We ran PBEsol on Cd1 K1 Li1 Te2 (I-4m2, #119) (lattice parameters set to KLiMgTe2 values) and found that its theoretical minimum direct energy gap is 1.303 eV.
We ran HSE06 on ordered Mg0.8Zn0.2O (R-3m, #166) (under biaxial strain of -0.8% in the (0001) plane) and found that its theoretical minimum direct energy gap is 5.383 eV.
When ordered GaAs0.8Sb0.2 (I-4m2, #119) (lattice parameters set to Al5As4Sb values) is calculated with WC (remark: doubtful: the gap is so narrow that the bands may be crossed or inverted), the theoretical minimum direct energy gap is 0.078 eV.
When HfS2 (hafnium(IV) sulfide) (R-3m, #166) (at 0.5 GPa) is calculated with GW (G0W0 from r²SCAN), the theoretical minimum direct energy gap is 3.325 eV.
When ordered In0.25Ga0.5Al0.25As (Pmm2, #25) (under biaxial strain of +1.6% in the (100) plane) is calculated with M08-HX, the theoretical minimum direct energy gap is 3.479 eV.
When Bi1 I1 Mg1 S2 (C2/m, #12) is calculated with HSE06, the theoretical minimum direct energy gap is 2.578 eV.
We ran HSE06 on Cd1 Cu2 S2 Sn1 Te2 (Fmm2, #42) (at 1 GPa) and found that its theoretical minimum direct energy gap is 0.587 eV.
When Li1 N1 Sr1 (P42/mmc, #131) is calculated with evGW0@r²SCAN, the theoretical minimum direct energy gap is 1.604 eV.